Compound  Symmetry  Case  Theory  Remark  Result
PdAu2Al4  R-3m  -  optB88-vdW  doubtful: it includes the strain energy of another functional's geometry  formation energy -0.49 eV per atom
ordered NaZnAs0.5P0.5  #115  -  r²SCAN  -  hole mass (harmonic mean over directions) 0.149 m_e
Ti2Pd2GaSb (titanium palladium gallium antimonide)  #25  -  PET-OMat-S (machine-learned potential)  -  energy relative to the I-42d order 12.16 meV/atom
BaV5O8  P4/m  on the lattice of BaNb5O8  r2SCAN+D3(BJ)  -  calculated band gap 0.00 eV